We ran HSE06 on a neutral indium monovacancy (site 2 of 2) in ordered In<sub>0.75</sub>Al<sub>0.25</sub>N [Amm2] (32 atoms per supercell, pure elements as reference) (remark: doubtful: it includes the strain energy of another functional's geometry) and found that its defect formation enthalpy ΔH<sub>f</sub> is 6.1 eV.
We ran HSE06 on the (010) facet of Pb<sub>3</sub>S<sub>2</sub>Se [Immm] (12.0 Å thick film) and found that its VBM depth below vacuum is 4.8 eV.
We ran rMS-RPBEl on zirconium at the titanium position in Ti<sub>2</sub>NbIn [Fm-3m] (1/16 substitution) and found that its density of states within about 0.4 eV of the Fermi energy is 0.947 states/eV per atom.
When SnMoPtSe<sub>6</sub> [Cm] is calculated with rev-vdW-DF2, the formation energy from the elements is -0.3 eV per atom.